DFT results

According to PET-MAD-S 1.6 (machine-learned potential), Cs2CuCl [Cmcm, #63] has a bulk modulus K of 11 GPa.
At the DFT-LDA level, TaNbCo3Ag [R3m, #160] (on the lattice of TaNbCo3Cu) shows a N(E) within ~0.2 eV of E_F of 1.018 states/eV per atom.
According to r2SCAN meta-GGA, ordered ZrSi0.5Ge0.5O4 [I-4m2, #119] (-1% biaxial strain in the (110) plane) has a calculated electronic band gap of 5.25 eV.
At the AK13 level, ordered AlP0.5As0.25Sb0.25 [R3m, #160] shows an average electron effective mass of 0.47 m₀.
According to DFT (PBEsol), Ba2GaVO6 [Fm-3m] has a ΔE_f of -2.62 eV/atom.
At the HSE06 hybrid DFT level, Zr2N [I41/amd, #141] (+3% biaxial strain in the (001) plane) shows a calculated electronic band gap of 0.00 eV.
According to SOGGA, MoV2TaC4 [Pmm2] has a calculated electronic band gap of 0.00 eV.
According to OFR2, PdNiTe4 [P2/m, #10] (+2.25% shear strain between [001] and [010]) has a calculated electronic band gap of 0.00 eV.
At the r2SCAN+D3(BJ) level, InGaO3 [Cmc21] (-1.5% uniaxial strain along [100]) shows a largest Ga–ligand distance in the first coordination shell of 1.972 Å and a ⟨ε_⊥⟩ of 0.718 %.
At the r2SCAN meta-GGA level, Y2PdAg [P4/mmm, #123] (+1% biaxial strain in the (110) plane) shows a lattice constant a of 3.547 Å, a unit-cell parameter c of 7.263 Å, a D_calc of 7.126 g/cm³, an average nearest-neighbor distance of 3.048 Å, a shortest Ag nearest-neighbour distance of 3.136 Å and a largest Ag–ligand distance in the first coordination shell of 3.632 Å.
According to MACE-MPA-0 (machine-learned potential), Y3CoNi2 [P4/mmm, #123] has a bulk modulus K of 83 GPa.
According to r2SCAN meta-GGA, CrB-type molybdenum monoboride (+3.6% biaxial strain in the (100) plane) has a frequency of the lowest Γ-point optical mode (negative values denote imaginary frequencies) of 180.5 cm^-1.